Computed values

A Ga atom (bonded to 4 O; 3.52 Å from the defect) at an O vacancy holding one H (charge -1; as H on metal; the missing O was bonded to 3 In and 1 Zn; nearest metals Zn at 1.6 Å, In at 1.9 Å, In at 2.4 Å, In at 2.4 Å and Ga at 3.5 Å) in a-InGaZnO4 was studied in LAK on r²SCAN geometries (remark: such values missed their lab check; a learned potential made the glass; metals trap two of the electrons, and in HSE06 such forms are almost never as stable as charge +1), where its ⁷¹Ga quadrupole coupling constant (C_Q) equals 13.1 MHz.